DFT results

Calculations on tetragonal Fe₇Rh₂Al in P4/mmm with DFT-PBEsol yield a shear modulus of 95 GPa and a Young's modulus of 244 GPa.

Calculations on tetragonal MgAs₂O₄ in P4₂/mbc with r²SCAN+U yield a density of 4.04 g/cm³.

Calculations on hexagonal LiIn₂N₂ in P6₃/mmc with DFT-r2SCAN yield an energy of formation of -0.21 eV/atom.

Calculations on Ba6In2O9 in I4/m with an optimally tuned hybrid with spin-orbit coupling yield a calculated band gap of 4.55 eV.

With DFT-r2SCAN, we obtain for the Heᵢ defect in cubic ZrPtGe in F4̄3m a change of the cell's net moment with one He atom added of 0.00 μB.

Calculations on rhombohedral MgHf₄Nb₆Sn₄C₈ in R3̄m with DFT-r2SCAN yield a net moment of 0.00 μB/atom.

With r²SCAN+rVV10, we obtain for trigonal PbGe₅O₁₂ in P3̄1m a density of 7.13 g/cm³ and a cohesive energy of 4.90 eV/atom.

Calculations on trigonal NiZrTe₂ in P3m1 with DFT-r2SCAN yield a volume of 23.7 Å³/atom.